Calculated properties

As2TeS2 in Cmc21 was studied in optB86b-vdW, where its mean atomic volume equals 26.7 Å³/atom. Mg4Fe9Cu2Cd3Al10 in Pmmm was studied in r²SCAN+rVV10, where its formation enthalpy equals -0.16 eV per atom. GaHfSbO6 in P21/c was studied in r²SCAN+rVV10, where its mean atomic volume equals 10.7 Å³/atom. B5AsN4 in P1 was studied in r²SCAN+rVV10, where its mean atomic volume equals 9.9 Å³/atom. Ga2O5Se in P-1 was studied in r²SCAN+rVV10, where its ρ equals 5.19 g/cm3, its energy relative to the most stable decomposition products equals 10 meV per atom and its cohesive energy Ec equals 4.50 eV per atom. Within PBEsol, Co4PdZn5 in P21 is found to have a ρ of 9.07 g/cm3, an energy relative to the most stable decomposition products of 49 meV per atom and a DOS(EF) of 0.60 per eV per atom. Within r2SCAN, Co2Mn2C in P4/mmm is found to have a bulk modulus B0 of 149 GPa. Within r²SCAN+U+rVV10, manganese(III) fluoride in P6/m is found to have a shear modulus G of 35 GPa and a Young's modulus E of 91 GPa. ZnCuMnP2 in C2/m was studied in r²SCAN+rVV10, where its maximum magnetic moment on an individual atom equals 3.54 μB, its μ0M equals 0.00 T, its magnitude of the spin polarization at the Fermi level equals 0.00 % and its E(lowest non-FM order) − E(FM) equals -85 meV per magnetic atom. Ga4CoV5 in P4/m (double counting: fixed, bands: pbesol, kelvin: 600) was studied in PBEsol+DMFT at 600 K with a fixed double counting, paramagnetic, where its paramagnetic DMFT band gap equals 0.0 eV, its correlation-induced mass enhancement calculated with DMFT equals 1.61, its DMFT Sommerfeld coefficient per mole of formula units equals 35.5 mJ/(mol K²), its DMFT long-time local moment along one axis in the paramagnetic state, maximum over sites equals 0.67 μB and its maximum root-mean-square z component of the instantaneous local moment in DMFT equals 1.91 μB. Within r²SCAN+rVV10, NbAlInSe5 in P-1 (remark: the magnetic order is undecided) is found to have a maximum magnetic moment on an individual atom of 0.56 μB, a μ0M of 0.05 T and a magnitude of the spin polarization at the Fermi level of 58 %. Within r²SCAN+rVV10, BiSi2Se6 in P-1 is found to have a mean atomic volume of 30.6 Å³/atom. Within r2SCAN, PtCa2GeP4 in P1 is found to have a ρ of 4.63 g/cm3, an energy relative to the most stable decomposition products of 201 meV per atom, a cohesive energy Ec of 4.16 eV per atom and a DOS(EF) of 0.25 per eV per atom. Within r²SCAN+U, MnCoBO5 in P63mc is found to have a mean atomic volume of 9.3 Å³/atom. Within r2SCAN, molybdenum tetraboride in P63/mmc is found to have a formation enthalpy of -0.26 eV per atom. OsSbO4 in P21/m was studied in r2SCAN, where its ρ equals 8.02 g/cm3, its energy relative to the most stable decomposition products equals 109 meV per atom and its cohesive energy Ec equals 4.84 eV per atom.